r2SCAN+SOC predicts that NbSnS$_3$Se in Cm has a near-Fermi-level density of states (DOS, window half-width ≈ 0.4 eV) of 0.244 states/eV per atom.
PBE predicts that the point defect $\mathrm{Ge_{Si}}$ (site 3 of 4) in LaPtInSi$_2$ in Pmm2 (doped with 12.5% germanium) has a near-Fermi-level density of states (DOS, window half-width ≈ 0.4 eV) of 0.355 states/eV per atom.